Simulation summary

(010)-oriented NaAuSe2 surface (space group P21/c), thickness t = 8.4 Å by PBEsol -> electron affinity χ 4.4 eV
(010)-oriented InAl2P2Sb surface (space group Imm2), thickness t = 12.4 Å by r²SCAN -> electron affinity χ 4.2 eV